CeZn₂Ga₂ (#139) was studied in r²SCAN, where its wavelength of the reflectance dip equals 690 nm and its dip reflectance equals 55 %.
Within r²SCAN, MgSc2Se3 (Immm) is found to have a wavelength of the reflectance dip of 530 nm and a dip reflectance of 5 %.
Within r²SCAN, Fe₅Co (#123) is found to have a wavelength of the reflectance dip of 440 nm and a dip reflectance of 49 %.
Within r²SCAN, HfGa₂ (#74) is found to have a wavelength of the reflectance dip of 530 nm and a dip reflectance of 52 %.
LaYAu2Ga2 (P-3m1) was studied in r²SCAN, where its wavelength of the reflectance dip equals 410 nm and its dip reflectance equals 34 %.
TbCu₄Al₈ (#139) was studied in r²SCAN, where its wavelength of the reflectance dip equals 660 nm and its dip reflectance equals 63 %.
MgTiNiRh (#216) was studied in r²SCAN, where its wavelength of the reflectance dip equals 510 nm and its dip reflectance equals 47 %.
ScMgAg2 (Fm-3m) was studied in r²SCAN, where its wavelength of the reflectance dip equals 400 nm and its dip reflectance equals 34 %.
LaRhPdAs2 (P4/nmm) was studied in r²SCAN, where its wavelength of the reflectance dip equals 550 nm and its dip reflectance equals 35 %.
V6Mo5Ir (Immm) was studied in r²SCAN, where its wavelength of the reflectance dip equals 470 nm and its dip reflectance equals 56 %.
Within r²SCAN, LiSrGe₂ (#62) is found to have a wavelength of the reflectance dip of 540 nm and a dip reflectance of 32 %.
ScRhPt₆ (#123) was studied in r²SCAN, where its wavelength of the reflectance dip equals 630 nm and its dip reflectance equals 61 %.
Within r²SCAN, CaZn₅Al₂ (#71) is found to have a wavelength of the reflectance dip of 630 nm and a dip reflectance of 57 %.
Within r²SCAN, Sr₂Pd₄InSb₃ (#115) is found to have a wavelength of the reflectance dip of 440 nm and a dip reflectance of 22 %.
Within r2SCAN+U, Ba₂ZnFeO₆ (#225) is found to have a wavelength of the reflectance dip of 460 nm and a dip reflectance of 18 %.
Within r²SCAN, Sc2Ni2Al (Immm) is found to have a wavelength of the reflectance dip of 550 nm and a dip reflectance of 47 %.
Within r²SCAN, Ti₃NiRhIrGa₃ (#174) is found to have a wavelength of the reflectance dip of 410 nm and a dip reflectance of 51 %.
CaMg₃In₄ (#123) was studied in r²SCAN, where its wavelength of the reflectance dip equals 450 nm and its dip reflectance equals 71 %.
Within r2SCAN+rVV10, CaAg₃Te₃ (#148) is found to have a wavelength of the reflectance dip of 700 nm and a dip reflectance of 7 %.
TaRuS₄ (#38) was studied in r2SCAN+rVV10, where its wavelength of the reflectance dip equals 430 nm and its dip reflectance equals 32 %.
CaMgCu2Ga2 (P-3m1) was studied in r²SCAN, where its wavelength of the reflectance dip equals 540 nm and its dip reflectance equals 45 %.
Within r²SCAN, Y₃AgAl₃Ge₂ (#189) is found to have a wavelength of the reflectance dip of 510 nm and a dip reflectance of 50 %.
LaGaSn (#156) was studied in r²SCAN, where its wavelength of the reflectance dip equals 570 nm and its dip reflectance equals 48 %.
La₂Ni₄GaAs₃ (#115) was studied in r²SCAN, where its wavelength of the reflectance dip equals 670 nm and its dip reflectance equals 39 %.